defect pyrochlore sodium metaantimonate, neutral antimony interstitial (Sbᵢ), relative to the pure elements, supercell of 40 atoms / RPBE (remark: doubtful: it includes the strain energy of another functional's geometry) / defect formation energy 3.41 eV
LaSbSc [I4/mmm], (100) surface plane, t_film = 9.0 Å / DFT-PBE (remark: doubtful: it includes the strain energy of another functional's geometry) / E_surf 1.02 J/m²
Al₅Cu [Cmmm], (100) surface plane, t_film = 7.9 Å / DFT (LDA) (remark: doubtful: it includes the strain energy of another functional's geometry) / E_surf 1.28 J/m²
Ge₂HfNi₂Pd [P4mm] / MS2 / electronic density of states near the Fermi level (within about 0.4 eV) 0.829 states/eV per atom